Calculated properties

DyAl2 in Fd-3m / r2SCAN meta-GGA (remark: 4f levels left out) / calculated band gap 0.00 eV
CaHgSi in Cmcm / HSE06 hybrid DFT / calculated band gap 0.00 eV
AuCs4Se in I41/amd / HSE06 hybrid DFT / calculated band gap 0.00 eV
Au2Zn in Immm / HSE06 hybrid DFT / calculated band gap 0.00 eV
La2O5Zr in Pnma / HSE06 hybrid DFT / calculated band gap 5.21 eV
Cl8Hg2PdTl2 in C2/m / HSE06 hybrid DFT / calculated band gap 2.92 eV
Ca6Cr2HN6 in R-3 / HSE06 hybrid DFT / calculated band gap 1.08 eV
K2LiPS4 in Fddd / r²SCAN+rVV10 / calculated band gap 2.83 eV
MgNa2O4Si in Pna21 / HSE06 hybrid DFT / calculated band gap 5.65 eV
GeO5Sr3 in P-43m / r2SCAN meta-GGA / calculated band gap 2.88 eV
CoPd2Pt8 in C2/m / r2SCAN meta-GGA / calculated band gap 0.00 eV
FeVZn2 in I4/mmm / r2SCAN meta-GGA / calculated band gap 0.00 eV
Cl7NPTa in P21/c / HSE06 hybrid DFT / calculated band gap 4.42 eV
Br6CdRb2Sr in P21/c / HSE06 hybrid DFT / calculated band gap 4.68 eV
NaTlCaCl6 in P-31c / HSE06 hybrid DFT / calculated band gap 3.66 eV
Mn2O12S3 in R-3 / HSE06 hybrid DFT / calculated band gap 1.68 eV
As2Hf3Mo3P in P-62m / r2SCAN meta-GGA / calculated band gap 0.00 eV
CsCrSnS4 in Pm / HSE06 hybrid DFT / calculated band gap 1.99 eV
RbHgIrF6 in P312 / HSE06 hybrid DFT / calculated band gap 2.20 eV
CsCr2Cl6 in P-31m / HSE06 hybrid DFT / calculated band gap 0.55 eV
AgLiSe2Tl2 in Ibam / HSE06 hybrid DFT / calculated band gap 1.21 eV
As2K3Li3 in R-3m / HSE06 hybrid DFT / calculated band gap 1.61 eV
C8H24InPSi2 in P-1 / r²SCAN+rVV10 / calculated band gap 4.28 eV
KNp3O12Tl4 in Im-3m / r2SCAN meta-GGA / calculated band gap 0.00 eV
O12TeY6 in R-3 / r2SCAN meta-GGA / calculated band gap 3.69 eV
K2ZnSnF6 in R-3 / HSE06 hybrid DFT / calculated band gap 4.37 eV
CaH4P2O8 in P-1 / r2SCAN meta-GGA / calculated band gap 5.90 eV
C3K5N6 in Im-3m / HSE06 hybrid DFT / calculated band gap 0.00 eV
C14H10ClN3O4 in P-1 / HSE06 hybrid DFT / calculated band gap 2.29 eV
LaMg4Cu2 in Cmmm / r2SCAN meta-GGA / calculated band gap 0.00 eV
Cs2O12Pa3Pt in R-3m / r2SCAN meta-GGA / calculated band gap 0.13 eV
Sc2HfIr2 in P-3m1 / r2SCAN meta-GGA / calculated band gap 0.00 eV